Simulation summary

r2SCAN ΔSCF on r2SCAN+rVV10 geometries run on (101) face of alpha-cristobalite SiO₂ carrying 4.9 hydroxyls per square nanometre as single silanols, C atom (in C6H17N3Zr; bonded to 3 H and N; one of 5 alike) of the adsorbed product of the step O-Zr(NMe2)3* + H → O-Zr(NMe2)2(NMeCH2)* + H2 (earlier: Zr(NMe2)4 binds at O-H and loses NMe2 as HNMe2), θ = 0.61 nm⁻² (remark: its lab check passed, but had no case like this; the product may have lower forms) finished: C 1s BE (vs. E_vac of the adsorbate-free surface, one-point calibration to experiment) = 290.76 eV
r2SCAN ΔSCF on r2SCAN+rVV10 geometries run on non-passivated (112̄0) surface of 4H-SiC, surface C atom (bonded to 3 Si, and to C of the adsorbate; level with the adsorbate-free surface's top heavy atom) beside intact adsorbed acetylacetone (enol), θ = 0.93 nm⁻² (remark: at best metastable, as a reacted form is lower) finished: C 1s BE (vs. E_vac of the adsorbate-free surface, one-point calibration to experiment) = 288.23 eV, ΔE_B(C 1s) relative to the substrate line = 0.42 eV, initial-state term of ΔE_B(C 1s) relative to the substrate line = 0.31 eV, final-state (screening) contribution to the C 1s binding energy shift from the substrate line = 0.11 eV
PBEsol ΔSCF on r2SCAN+rVV10 geometries run on β-Si3N4(0001) with 6.0 NH2 and 6.0 NH per nm², C atom (in C4H12N2Si; bonded to 3 H and N; one of 4 alike) of the adsorbed product of the step N-SiH(NMe2)2* + H → N-Si(NMe2)2* + H2 (earlier: SiH(NMe2)3 binds at N-H and loses NMe2 as HNMe2), coverage 0.67 per nm² (remark: its lab check passed, but had no case like this; the product may have lower forms) finished: C 1s BE (vs. E_vac of the adsorbate-free surface, one-point calibration to experiment) = 289.92 eV
r2SCAN ΔSCF on r2SCAN+rVV10 geometries run on hydroxylated m-HfO₂(1̄11) slab with 2.3 singly coordinated and 2.3 bridge-bonded OH groups per nm² of surface, C atom (bonded to N and 3 C; one of 2 alike) of intact adsorbed Mo(NtBu)2(NMe2)2, θ = 0.57 nm⁻² (remark: its lab check passed, but had no case like this) finished: C 1s BE (vs. E_vac of the adsorbate-free surface, one-point calibration to experiment) = 290.94 eV
PBEsol ΔSCF on r2SCAN+rVV10 geometries run on pristine (0001) facet of hexagonal-phase La₂O₃, C atom (in C4F3; bonded to C and F, and to O of the surface; C-C 1.34 Å, C-F 1.36 Å, C-surface O 1.26 Å) of reacted hexafluorobutadiene (split into 3 × F (on La) and C4F3 (on La and O)), θ = 0.83 nm⁻² (remark: its lab check passed, but had no case like this; other products may be lower; a little less sure, as it converged slowly) finished: C 1s BE (vs. E_vac of the adsorbate-free surface, one-point calibration to experiment) = 293.61 eV
RPBE ΔSCF on r2SCAN+rVV10 geometries run on clean TiN(100) slab, C atom (bonded to 3 H and Si) of intact adsorbed SiMeCl3, θ = 0.86 nm⁻² (remark: its lab check passed, but had no case like this; at best metastable, as a reacted form is lower) finished: BE(C 1s) relative to the Fermi edge with single-line experimental calibration = 285.03 eV
RPBE ΔSCF on r2SCAN+rVV10 geometries run on uncovered (0001) face of ruthenium, C atom (in C7H9; bonded to 3 C, and to Ru of the surface) of the adsorbed product of the step Ru(EtCp)2 → Ru(EtCp)* + EtCp*, θ = 0.99 nm⁻² (remark: its lab check passed, but had no case like this; the product may have lower forms) finished: BE(C 1s) relative to the Fermi edge with single-line experimental calibration = 284.64 eV
PBEsol ΔSCF on r2SCAN+rVV10 geometries run on dimerized (100) face of Si₀.₅Ge₀.₅, each dimer carrying OH on its silicon atom and H on its germanium atom, with the OH groups zigzagging from side to side along the row, C atom (in C11H24N3Zr; bonded to 3 H and N; one of 6 alike) of reacted ZrCp(NMe2)3 (turned into C11H24N3Zr (with H from the slab, on O)), θ = 0.82 nm⁻² (remark: its lab check passed, but had no case like this; one random arrangement of the alloy; other products may be lower) finished: C 1s BE (vs. E_vac of the adsorbate-free surface, one-point calibration to experiment) = 290.11 eV
r2SCAN ΔSCF on r2SCAN+rVV10 geometries run on amorphous Si₂N₂O (NH₂: 1.7 nm⁻², OH: 3.4 nm⁻², NH: 3.4 nm⁻²), C atom (in C2HF3O2; bonded to 2 O and C, and to N of the surface) of reacted CF3COOH (inserted into a surface Si-N bond), θ = 0.85 nm⁻² (remark: its lab check passed, but had no case like this; one small patch, and a learned potential made the glass; the surface is metastable, as it has a lower form; other products may be lower) finished: C 1s BE (vs. E_vac of the adsorbate-free surface, one-point calibration to experiment) = 294.78 eV
RPBE ΔSCF on r2SCAN+rVV10 geometries run on W(110) surface with a 1/2 ML (2×1) oxygen overlayer in threefold sites, C atom (in C2H5S; bonded to 3 H and C) of reacted EtSH (split into C2H5S (on W) and H (on W)), θ = 0.88 nm⁻² (remark: its lab check passed, but had no case like this; other products may be lower) finished: BE(C 1s) relative to the Fermi edge with single-line experimental calibration = 284.92 eV
HSE06 ΔSCF on r2SCAN+rVV10 geometries run on a-Al₂O₃ with OH coverage of 7.2 nm⁻², C atom (in a molecule with no bond to the surface; bonded to 2 F and C; one of 2 alike) of intact adsorbed hexafluorobutadiene, θ = 0.90 nm⁻² (remark: its lab check passed, but had no case like this; one small patch, and a learned potential made the glass; the surface is metastable, as it has a lower form) finished: C 1s BE (vs. E_vac of the adsorbate-free surface, one-point calibration to experiment) = 295.36 eV
r2SCAN ΔSCF on r2SCAN+rVV10 geometries run on fluorinated wurtzite ZnO(10-10), with 11.9 F per nm², C atom (in CH3; bonded to 3 H, and to Zn of the surface) of reacted GaMe3 (split into C2H6Ga (on F and O) and CH3 (on Zn)), coverage 0.75 per nm² (remark: its lab check passed, but had no case like this; the surface is metastable, as it has a lower form; other products may be lower) finished: C 1s BE (vs. E_vac of the adsorbate-free surface, one-point calibration to experiment) = 289.90 eV
r2SCAN ΔSCF on r2SCAN+rVV10 geometries run on F/Si(100)-(2×1) (1 ML, one F per dimer atom), C atom (bonded to 3 H and N; C-N 1.45 Å; one of 3 alike) of intact adsorbed HfCp(NMe2)3, θ = 0.85 nm⁻² (remark: its lab check passed, but had no case like this; partly dissociated, with a bond stretched by over 18%; at best metastable, as a reacted form is lower) finished: C 1s BE (vs. E_vac of the adsorbate-free surface, one-point calibration to experiment) = 291.54 eV
PBEsol ΔSCF on r2SCAN+rVV10 geometries run on clean (1̄11)-oriented monoclinic ZrO₂ surface, C atom (bonded to H, 2 C and Mg; one of 3 alike) of intact adsorbed MgCp2, θ = 0.75 nm⁻² (remark: its lab check passed, but had no case like this; partly dissociated, with a bond stretched by over 18%) finished: C 1s BE (vs. E_vac of the adsorbate-free surface, one-point calibration to experiment) = 289.25 eV
r2SCAN ΔSCF on r2SCAN+rVV10 geometries run on hydroxyl-terminated beta-Ga₂O₃ (010) surface carrying 5.8 OH/nm² at terminal sites and 5.8 OH/nm² at bridging sites, C atom (in C2H6GaO; bonded to 3 H and O) of the adsorbed product of the step O-GaMe2* + N2O → O-GaMe(OMe)* + N2 (earlier: GaMe3 binds at O-H and loses Me as CH4), θ = 0.73 nm⁻² (remark: its lab check passed, but had no case like this; the product may have lower forms) finished: C 1s BE (vs. E_vac of the adsorbate-free surface, one-point calibration to experiment) = 291.35 eV
PBEsol ΔSCF on r2SCAN+rVV10 geometries run on uncovered (111) face of iridium, C atom (in C4H10AlO; bonded to H, O and 2 C) of the adsorbed product of the step AlMe2(OiPr) → AlMe(OiPr)* + Me*, θ = 0.98 nm⁻² (remark: its lab check passed, but had no case like this; the product may have lower forms) finished: BE(C 1s) relative to the Fermi edge with single-line experimental calibration = 285.67 eV